DFT results

Task: estimate the r²SCAN+rVV10 result for HgGaSbTe in R3m.
Answer: square root of the c-axis mean-square displacement (MSD) of Hg at 298 K 0.153 angstrom, r.m.s. amplitude of thermal vibration of Hg transverse to the c-axis at T = 298 K 0.204 angstrom, square root of the c-axis mean-square displacement (MSD) of Ga at 298 K 0.132 angstrom, r.m.s. amplitude of thermal vibration of Ga transverse to the c-axis at T = 298 K 0.124 angstrom, square root of the c-axis mean-square displacement (MSD) of Sb at 298 K 0.134 angstrom and r.m.s. amplitude of thermal vibration of Sb transverse to the c-axis at T = 298 K 0.114 angstrom

Task: estimate the r²SCAN+rVV10 result for SrAg₂SiSe₃S in P1, #1.
Answer: Ag a-axis RMS displacement at 298 K 0.168 angstrom, r.m.s. amplitude of vibration of silver parallel to the b axis at 298 K 0.169 angstrom, square root of the c-axis mean-square displacement (MSD) of Ag at 298 K 0.174 angstrom, Sr a-axis RMS displacement at 298 K 0.133 angstrom, r.m.s. amplitude of vibration of strontium parallel to the b axis at 298 K 0.126 angstrom and square root of the c-axis mean-square displacement (MSD) of Sr at 298 K 0.125 angstrom

Task: estimate the r²SCAN+rVV10 result for SrAs2S4 in P1.
Answer: S a-axis RMS displacement at 298 K 0.135 angstrom, r.m.s. amplitude of vibration of sulfur parallel to the b axis at 298 K 0.127 angstrom and square root of the c-axis mean-square displacement (MSD) of S at 298 K 0.148 angstrom

Q: What does r²SCAN+rVV10 give for Ga4AlSb5 in R3m?
A: The square root of the c-axis mean-square displacement (MSD) of Ga at 298 K is 0.109 angstrom, the r.m.s. amplitude of thermal vibration of Ga transverse to the c-axis at T = 298 K is 0.111 angstrom, the square root of the c-axis mean-square displacement (MSD) of Al at 298 K is 0.107 angstrom, the r.m.s. amplitude of thermal vibration of Al transverse to the c-axis at T = 298 K is 0.111 angstrom, the square root of the c-axis mean-square displacement (MSD) of Sb at 298 K is 0.101 angstrom and the r.m.s. amplitude of thermal vibration of Sb transverse to the c-axis at T = 298 K is 0.104 angstrom.